DFT results

DD-RSH-CAM gives Pt in an interstitial position (Pt<sub>i</sub>) in cubic ZnTe (space group F-43m) a distance from the Pt atom to its nearest neighbour, Te (charge +2) of 2.76 Å, a distance from the Pt atom to its nearest neighbour, Zn (charge +1) of 2.60 Å, a distance from the Pt atom to its nearest neighbour, Zn (charge 0) of 2.52 Å and a distance from the Pt atom to its nearest neighbour, Zn (charge -2) of 2.44 Å.